| crystal | space group | system | functional | result |
|---|---|---|---|---|
| Zr$_2$PdSb$_3$ | P$\bar{4}$m2, no. 115 | (100) surface plane, terminated by ZrSb$_2$ over ZrPdSb and, on the other side, terminated by ZrPdSb over ZrSb$_2$ | DFT (r2SCAN) | mean E$_{surf}$ 1.30 J/m2; average isotropic surface stress (positive = tensile) 0.6 N/m |
| YbNi$_2$Ge$_2$ | I4/mmm, no. 139 | (101) surface plane, terminated by Yb over Ni and, on the other side, terminated by Ni over Ge | DFT (r2SCAN) | mean E$_{surf}$ 1.48 J/m2; average isotropic surface stress (positive = tensile) 0.5 N/m |
| La$_{11}$Y$_5$O$_{24}$ | C2, no. 5 | (110) surface plane, terminated by LaO$_2$ over La$_3$O$_4$ and, on the other side, terminated by LaO$_2$ over Y$_2$O | DFT (r2SCAN) | mean E$_{surf}$ 0.98 J/m2; bulk CBM minus lowest unoccupied surface-state energy 0.26 eV; average isotropic surface stress (positive = tensile) 0.3 N/m |
| HgCdTe$_2$ | Pmn2$_1$, no. 31 | (010) surface plane, terminated by half a layer of HgTe over HgTe and, on the other side, terminated by half a layer of HgTe over CdTe | r²SCAN+rVV10 | mean E$_{surf}$ 0.34 J/m2; average isotropic surface stress (positive = tensile) 0.2 N/m |
| LaPtGa2Ge | I4mm | (112) surface, ending in Pt over LaGa2 and, on the other side, ending in Ge over LaGa2 | DFT (r2SCAN) | mean E$_{surf}$ 1.09 J/m2; average isotropic surface stress (positive = tensile) 1.5 N/m |
| InTaSe$_2$ | P$\bar{6}$m2, no. 187 | (0001) surface plane, terminated by Se over Ta and, on the other side, terminated by In over Se | DFT (r2SCAN) | mean E$_{surf}$ 0.23 J/m2; average isotropic surface stress (positive = tensile) 0.0 N/m |
| LaRhPd | Imma, no. 74 | (001) surface plane, terminated by 2 Pd over La and, on the other side, terminated by La over 2 Rh | DFT (r2SCAN) | mean E$_{surf}$ 1.32 J/m2; average isotropic surface stress (positive = tensile) 1.5 N/m |
| Ag$_2$Al$_2$Te$_3$S | C2, no. 5 | (110) surface plane, terminated by S over Al and, on the other side, terminated by Ag over Te | r²SCAN+rVV10 | mean E$_{surf}$ 0.46 J/m2; average isotropic surface stress (positive = tensile) -0.1 N/m |
| Sc6Se2S | P21/c | (010) surface, ending in half a plane of Sc over S and, on the other side, ending in half a plane of Sc over Se | DFT (r2SCAN) | mean E$_{surf}$ 1.26 J/m2; average isotropic surface stress (positive = tensile) 1.3 N/m |
| Sr$_5$InGe$_2$ | I4/mcm, no. 140 | (001) surface plane, terminated by In over 2 Sr and, on the other side, terminated by 2 Sr over SrGe$_2$ | DFT (r2SCAN) | mean E$_{surf}$ 0.67 J/m2; average isotropic surface stress (positive = tensile) -0.3 N/m |
| BaPtGa$_3$ | I4mm, no. 107 | (101) surface plane, terminated by Ba over Ga and Pt and, on the other side, terminated by Ga over Ga and Pt | DFT (r2SCAN) | mean E$_{surf}$ 0.94 J/m2; average isotropic surface stress (positive = tensile) 1.4 N/m |
| Sc$_3$IrZn$_2$ | Cmmm, no. 65 | (130) surface plane, terminated by 3 Sc over IrZn$_2$ and, on the other side, terminated by IrZn$_2$ over 3 Sc | DFT (r2SCAN) | mean E$_{surf}$ 1.81 J/m2; average isotropic surface stress (positive = tensile) 1.1 N/m |
| Co$_{12}$P$_7$ | P$\bar{6}$, no. 174 | (0001) surface plane, terminated by Co$_6$P$_4$ over Co$_6$P$_3$ and, on the other side, terminated by Co$_6$P$_3$ over Co$_6$P$_4$ | DFT (r2SCAN) | mean E$_{surf}$ 2.14 J/m2; average isotropic surface stress (positive = tensile) 0.9 N/m |
| Mg$_2$Sn$_2$As$_3$P | C2, no. 5 | (001) surface plane, terminated by Mg over As and, on the other side, terminated by As over Mg | r²SCAN+rVV10 | mean E$_{surf}$ 0.99 J/m2; average isotropic surface stress (positive = tensile) 1.8 N/m |
| SrCa$_2$LaTe$_4$ | P2/m, no. 10 | (10$\bar{1}$) surface plane, terminated by CaLaTe$_2$ over SrCaTe$_2$ and, on the other side, terminated by SrCaTe$_2$ over CaLaTe$_2$ | r²SCAN+rVV10 | mean E$_{surf}$ 0.50 J/m2; average isotropic surface stress (positive = tensile) 0.8 N/m |
| Sr$_6$Sc$_2$Al$_4$O$_{15}$ | C2, no. 5 | (001) surface plane, terminated by half a layer of Sr over O | DFT (r2SCAN) | mean E$_{surf}$ 1.19 J/m2; occupied surface-state energy relative to the VBM 0.60 eV; average isotropic surface stress (positive = tensile) -0.5 N/m |
| shandite-type Ni3Sn2S2 | R-3m | (01-12) surface, ending in NiSn2 over S and, on the other side, ending in S over 2 Ni | DFT (r2SCAN) | mean E$_{surf}$ 0.79 J/m2; average isotropic surface stress (positive = tensile) 1.4 N/m |
| Ti3Ni4P4 | Pm | (001) surface, ending in P over Ni, Ni, P and Ti and, on the other side, ending in Ti over P, Ni, Ni, P, Ti and Ti | DFT (r2SCAN) | mean E$_{surf}$ 1.93 J/m2; average isotropic surface stress (positive = tensile) 1.0 N/m |
| eta-W$_3$Fe$_3$N | - | (100) surface plane, terminated by Fe$_2$N$_2$ over 2 Fe and, on the other side, terminated by 2 Fe over W | DFT (r2SCAN) | mean E$_{surf}$ 2.90 J/m2; average isotropic surface stress (positive = tensile) 2.3 N/m |
| YScCu2As4 | P4mm | (100) surface, ending in ScCuAs2 over YCuAs2 and, on the other side, ending in YCuAs2 over ScCuAs2 | DFT (r2SCAN) | mean E$_{surf}$ 1.22 J/m2; average isotropic surface stress (positive = tensile) 0.8 N/m |
| LaPd$_2$Ge$_2$ | I4/mmm, no. 139 | (101) surface plane, terminated by La over Pd and, on the other side, terminated by Pd over Ge | DFT (r2SCAN) | mean E$_{surf}$ 1.28 J/m2; average isotropic surface stress (positive = tensile) 0.8 N/m |
| inverse perovskite La$_3$InO | - | (111) surface plane, terminated by O over La$_3$In and, on the other side, terminated by La$_3$In over O | r²SCAN+rVV10 | mean E$_{surf}$ 1.20 J/m2; average isotropic surface stress (positive = tensile) 0.4 N/m |
| AgSbSe$_2$F$_6$ | C2/c, no. 15 | (100) surface plane, terminated by AgF$_2$ over F and, on the other side, terminated by Se over F | DFT (r2SCAN) | mean E$_{surf}$ 0.10 J/m2; average isotropic surface stress (positive = tensile) 0.1 N/m |
| Ga$_7$AlAs$_8$ | F$\bar{4}$3m, no. 216 | (110) surface plane, terminated by Ga$_4$As$_4$ over Ga$_3$AlAs$_4$ and, on the other side, terminated by Ga$_3$AlAs$_4$ over Ga$_4$As$_4$ | DFT (r2SCAN) | mean E$_{surf}$ 0.74 J/m2; average isotropic surface stress (positive = tensile) 0.5 N/m |